## orthorhombic Pr2 S5 U1 (space group Pnma, No. 62)
r²SCAN results
⟨V$_{Bader}$⟩(Pr): 19.3 Å3
⟨V$_{Bader}$⟩(U): 18.9 Å3
⟨V$_{Bader}$⟩(S): 25.7 Å3

## LaCeOs2P2O2 (space group P4mm)
r²SCAN results
⟨V$_{Bader}$⟩(La): 19.0 Å3
⟨V$_{Bader}$⟩(Ce): 17.8 Å3
⟨V$_{Bader}$⟩(Os): 18.4 Å3
⟨V$_{Bader}$⟩(P): 18.1 Å3
⟨V$_{Bader}$⟩(O): 12.9 Å3

## intermetallic Ta$_6$W$_5$Ga (space group Immm)
r²SCAN results
⟨V$_{Bader}$⟩(Ta): 14.9 Å3
⟨V$_{Bader}$⟩(W): 19.1 Å3
⟨V$_{Bader}$⟩(Ga): 15.9 Å3

## intermetallic NiRhCu$_{14}$ (space group Amm2)
r²SCAN results
⟨V$_{Bader}$⟩(Ni): 11.3 Å3
⟨V$_{Bader}$⟩(Rh): 15.2 Å3
⟨V$_{Bader}$⟩(Cu): 11.3 Å3

## ordered Sr$_{0.5}$Ca$_{0.5}$S$_3$ (space group C2)
r²SCAN results
⟨V$_{Bader}$⟩(Sr): 19.0 Å3
⟨V$_{Bader}$⟩(Ca): 14.1 Å3
⟨V$_{Bader}$⟩(S): 26.3 Å3

## Y$_3$Te$_2$Se (space group C2/m)
r2SCAN+rVV10 results
⟨V$_{Bader}$⟩(Y): 17.0 Å3
⟨V$_{Bader}$⟩(Te): 40.0 Å3
⟨V$_{Bader}$⟩(Se): 32.1 Å3

## intermetallic Sc$_3$RuAu$_2$ (space group P4/mmm)
r²SCAN results
⟨V$_{Bader}$⟩(Sc): 10.6 Å3
⟨V$_{Bader}$⟩(Ru): 24.3 Å3
⟨V$_{Bader}$⟩(Au): 26.8 Å3

## Co$_5$ZnGe$_3$ (cobalt zinc germanide) (space group P6$_3$/mcm)
r²SCAN results
⟨V$_{Bader}$⟩(Co): 11.0 Å3
⟨V$_{Bader}$⟩(Zn): 10.8 Å3
⟨V$_{Bader}$⟩(Ge): 13.4 Å3